{"formula": "individual Nb atom on the (111) surface of Pd", "xc": "DFT-PBEsol", "distance to the nearest Pd atom (at the easiest hop's saddle) [Å]": 2.27, "height above the clean surface's outermost atom (at the easiest hop's saddle) [Å]": 1.52, "Bader charge (at the easiest hop's saddle) [e]": 1.16, "magnitude of its Hirshfeld spin moment (at the easiest hop's saddle) [μB]": 0.00}
{"formula": "single W adatom on 1 ML pseudomorphic Pd/Cu(100)", "xc": "r2SCAN+rVV10", "remark": "a lower site may have been missed; probably depends on the cell's size; the added element's arrangement is assumed", "distance to the nearest Pd atom (at the easiest hop's saddle) [Å]": 2.27, "height above the clean surface's outermost atom (at the easiest hop's saddle) [Å]": 1.35, "Bader charge (at the easiest hop's saddle) [e]": 0.92, "magnitude of its Hirshfeld spin moment (at the easiest hop's saddle) [μB]": 1.00}